Computed values

amorphous HfO2 with 6.7 OH/nm², reaction O-[C3H9Si]* + InCp → O-In* + [C3H9Si]C5H5 (InCp = (cyclopentadienyl)indium) at a full inhibitor layer of (dimethylamino)trimethylsilane (bound by SiMe3(NMe2) + H* → SiC3H9* + C2H7N; 2.5 per nm²), less one molecule per cell,, cell footprint 1.19 nm², gas pressure set to 10 Pa by transition-state theory on rev-vdW-DF2//r²SCAN+rVV10 (remark: not checked against measurements; one patch of a glass that a learned potential made; with estimated vibrations) -> common logarithm of the forward reaction rate coefficient (per second, from the adsorbed state) at 250 °C -11.2
Si(100)-(2×1), with one H on each dimer atom, reaction Hf(MeCp)2Me(OMe) → Hf(MeCp)2(OMe)* + Me* (opening one of the surface's Si-Si bonds; Hf(MeCp)2Me(OMe) = methoxo(methyl)bis(methylcyclopentadienyl)hafnium), 1.18 nm² cell, gas at 10 Pa by transition-state theory on HSE06-D3(BJ)//r²SCAN+rVV10 (remark: r2SCAN+rVV10 missed its lab check on sticking probabilities; from a constrained structure, not a true saddle; with estimated vibrations) -> common logarithm of the forward reaction rate coefficient (per second, from the adsorbed state) at 250 °C -2.1
bare TiN(100), reaction [C4H9S]* + TiBr4 → Br* + [C4H9S]TiBr3 at a full inhibitor layer of butanethiol (bound by BuSH → C4H9S* + ½ H2; 5.6 per nm²), less one molecule per cell,, 1.78 nm² cell, gas at 10 Pa by transition-state theory on optB88-vdW//r²SCAN+rVV10 (remark: not checked against measurements; from a constrained structure, not a true saddle; the reference layer relaxed to a lower form; with estimated vibrations) -> common logarithm of the forward reaction rate coefficient (per second, from the adsorbed state) at 400 °C -3.7
β-Si3N4(0001) with Si-H and NH surface densities of 6.0 and 6.0 nm⁻², reaction Si-H* + HfCp(NMe2)3 → Si-Hf(C5H5)(NMe2)2* + HNMe2 (HfCp(NMe2)3 = (cyclopentadienyl)tris(dimethylamido)hafnium), cell footprint 1.50 nm², gas pressure set to 10 Pa by transition-state theory on HSE06-D3(BJ)//r²SCAN+rVV10 (remark: r2SCAN+rVV10 missed its lab check on sticking probabilities; a lower path may exist; with estimated vibrations) -> common logarithm of the forward reaction rate coefficient (per second, from the adsorbed state) at 250 °C -10.2
amorphous RuO2 film on Ru(0001) bearing 3.8 OH/nm² (model of the native oxide on Ru), reaction Hf(NEtMe)4 → C12H31HfN4* + H* (by C-H scission; Hf(NEtMe)4 = tetrakis(ethylmethylamido)hafnium), cell footprint 1.57 nm², gas pressure set to 10 Pa by transition-state theory on optB88-vdW//r²SCAN+rVV10 (remark: r2SCAN+rVV10 missed its lab check on sticking probabilities; a lower, reacted state exists; a structure isn't fully relaxed; includes a change of the surface's moments; includes a rearrangement of the surface; its electronic state is in doubt; one patch of a glass that a learned potential made) -> common logarithm of the forward reaction rate coefficient (per second, from the adsorbed state) at 250 °C 12.1
bare W(110), reaction AlMe2(OiPr) → AlC4H10O* + CH3* (AlMe2(OiPr) = isopropoxodimethylaluminium) at a full inhibitor layer of butanethiol (bound by BuSH → C4H9S* + ½ H2; 6.1 per nm²), less one molecule per cell,, 1.48 nm² cell, gas at 10 Pa by transition-state theory on rev-vdW-DF2//r²SCAN+rVV10 (remark: not checked against measurements; from a constrained structure, not a true saddle; the inhibitors move aside, over an unknown barrier; the reference layer relaxed to a lower form; the top may be a constrained point on the way into the layer; with estimated vibrations) -> common logarithm of the forward reaction rate coefficient (per second, from the adsorbed state) at 250 °C -0.6
clean distorted cubic-phase TaN(100), reaction [C5H4N]* + MoCl5 → Cl* + [C5H4N]MoCl4* at a full inhibitor layer of pyridine (bound by pyridine → C5H4N* + ½ H2; 5.2 per nm²), cell footprint 1.54 nm², gas pressure set to 10 Pa by transition-state theory on optB88-vdW//r²SCAN+rVV10 (remark: not checked against measurements; a structure isn't fully relaxed; each molecule is taken to wait as the bound ion; from a constrained structure, not a true saddle; the adsorbed precursor is ionized, so this holds only at about one per cell; the ideal slab's distortion is peculiar to this cell; the reference layer relaxed to a lower form; with estimated vibrations) -> common logarithm of the forward reaction rate coefficient (per second, from the adsorbed state) at 400 °C -28.5
bare copper(111), reaction RuO4 → RuO3* + O* at a full inhibitor layer of octylphosphonic acid (bound by OctPO3H2 → PC8H18O3* + ½ H2; 5.4 per nm²), cell footprint 1.48 nm², gas pressure set to 10 Pa by transition-state theory on optB88-vdW//r²SCAN+rVV10 (remark: not checked against measurements; a higher saddle may lie on the way; the inhibitors move aside, over an unknown barrier; with estimated vibrations) -> common logarithm of the forward reaction rate coefficient (per second, from the adsorbed state) at 250 °C -10.0
bare molybdenum(110), reaction Mo(CO)6 → Mo(CO)5* + CO* at a full inhibitor layer of bis(dimethylamino)dimethylsilane (bound by SiMe2(NMe2)2 → SiC6H17N2* + ½ H2; 2.0 per nm²), cell footprint 1.54 nm², gas pressure set to 10 Pa by transition-state theory on rev-vdW-DF2//r²SCAN+rVV10 (remark: not checked against measurements; from a constrained structure, not a true saddle; the inhibitors move aside, over an unknown barrier; the top may be a constrained point on the way into the layer; with estimated vibrations) -> common logarithm of the forward reaction rate coefficient (per second, from the adsorbed state) at 250 °C 1.5, log10 kr (reverse reaction, kr in s⁻¹) at 250 °C -17.9, log10 of the reaction probability per surface collision at 250 °C -11.8
amorphous SiO2 with 4.1 OH/nm², reaction O-[C3H9Si]* + Si(OH)(OtBu)3 → O-Si(OtBu)3* + [C3H9Si]OH (Si(OH)(OtBu)3 = tris(tert-butoxy)(hydroxy)silane) at a full inhibitor layer of (dimethylamino)trimethylsilane (bound by SiMe3(NMe2) + H* → SiC3H9* + C2H7N; 2.8 per nm²), cell footprint 1.45 nm², gas pressure set to 10 Pa by transition-state theory on ωB97M-V//r²SCAN+rVV10 (remark: not checked against measurements; from a constrained structure, not a true saddle; one patch of a glass that a learned potential made; the slab has a lower form; with estimated vibrations) -> common logarithm of the forward reaction rate coefficient (per second, from the adsorbed state) at 250 °C -19.3
amorphous Al2O3 with 7.2 OH/nm², reaction O-H* + MoO2Cl2 → O-MoO2Cl* + HCl at a full inhibitor layer of octylphosphonic acid (bound by OctPO3H2 → OctPO3H2*; 4.5 per nm²), less one molecule per cell,, cell footprint 1.11 nm², gas pressure set to 10 Pa by transition-state theory on optB88-vdW//r²SCAN+rVV10 (remark: not checked against measurements; from a constrained structure, not a true saddle; one patch of a glass that a learned potential made; the reference layer relaxed to a lower form; the slab has a lower form; the top may be a constrained point on the way into the layer; with estimated vibrations) -> common logarithm of the forward reaction rate coefficient (per second, from the adsorbed state) at 400 °C 4.8
bare Ru(0001), reaction HfCl4 → HfCl3* + Cl* at a full inhibitor layer of methanesulfonic acid (bound by MeSO3H → CH3SO3* + ½ H2; 5.7 per nm²), less one molecule per cell,, 1.57 nm² cell, gas at 10 Pa by transition-state theory on optB88-vdW//r²SCAN+rVV10 (remark: not checked against measurements; a lower path may exist; an inhibitor lifts off the surface, over an unknown barrier; from a constrained structure, not a true saddle; includes a rearrangement of the surface; the inhibitors move aside, over an unknown barrier; the top may be a constrained point on the way into the layer; with estimated vibrations) -> common logarithm of the forward reaction rate coefficient (per second, from the adsorbed state) at 250 °C -0.6
amorphous MoO3 with 4.1 OH per nm² (a model of molybdenum's native oxide), carrying the product of O-H* + Ru(C6H6)(chd) → O-Ru(C6H6)(chd·H)*, reaction Ru(C6H6)(chd·H)* + H2 → RuH(C6H6)* + chd·H2, 1.46 nm² cell, gas at 10 Pa by transition-state theory on rev-vdW-DF2//r²SCAN+rVV10 (remark: not checked against measurements; a lower path may exist; one patch of a glass that a learned potential made; the precursor's own reaction is doubtful; with estimated vibrations) -> common logarithm of the forward reaction rate coefficient (per second, from the adsorbed state) at 250 °C -3.4
(0001)-oriented hexagonal La2O3 with a hydroxyl-terminated surface carrying 10.0 OH sites per nm², reaction [C6H6N]* + HfCl4 → Cl* + [C6H6N]HfCl3 at a full inhibitor layer of aniline (bound by aniline + OH* → C6H6N* + H2O; 3.3 per nm²), less one molecule per cell,, cell footprint 1.20 nm², gas pressure set to 10 Pa by transition-state theory on rev-vdW-DF2//r²SCAN+rVV10 (remark: not checked against measurements; from a constrained structure, not a true saddle; the constraint may raise the top; the products lie above the transition state; the slab has a lower form; the surface has many forms, and lower ones may exist; with estimated vibrations) -> common logarithm of the forward reaction rate coefficient (per second, from the adsorbed state) at 250 °C 7.4
Si0.5Ge0.5(100) with OH on each dimer's Si and H on its Ge, on alternate sides of the row, reaction MoOCl4 → MoOCl3* + Cl* (opening one of the surface's Si-Ge bonds), cell footprint 1.22 nm², gas pressure set to 10 Pa by transition-state theory on HSE06-D3(BJ)//r²SCAN+rVV10 (remark: r2SCAN+rVV10 missed its lab check on sticking probabilities; a lower path may exist; an electron probably moves on adsorption; one random arrangement of the alloy; the saddle covers only part of the step; the saddle may be that of another motion; with estimated vibrations) -> common logarithm of the forward reaction rate coefficient (per second, from the adsorbed state) at 250 °C 2.3
amorphous WO3 with 4.1 × 10¹⁴ OH/cm² (model of W native oxide), reaction O-[C6H11]* + MoO2Cl2 → O-MoOCl2(O[C6H11])* at a full inhibitor layer of 3-hexyne (bound by hexyne + H* → C6H11*; 2.7 per nm²), less one molecule per cell,, cell footprint 1.46 nm², gas pressure set to 10 Pa by transition-state theory on HSE06-D3(BJ)//r²SCAN+rVV10 (remark: not checked against measurements; one patch of a glass that a learned potential made; with estimated vibrations) -> common logarithm of the forward reaction rate coefficient (per second, from the adsorbed state) at 400 °C -7.4